First-principles data

Formula; Symmetry; Theory; a-axis lattice constant [Å]; c [Å]; measured
chromium(III) fluoride; R-3c; revPBE; 5.236; 13.400; a = 4.989, c = 13.219 Å (VF3 type)